Calculated properties

Zr2PdNiCu2Ga2 (P-4m2, No. 115), neutral zirconium vacancy, 32-atom cell
functional: r2SCAN
N(E) within ~0.4 eV of EF: 0.457 states/eV per atom

strontium copper oxide Sr2CuO3 (Immm, No. 71), hydrogen atom occupying an oxygen lattice site (next to 2 Cu), 6.67% H
functional: HSE06
N(E) within ~0.4 eV of EF: 0.091 states/eV per atom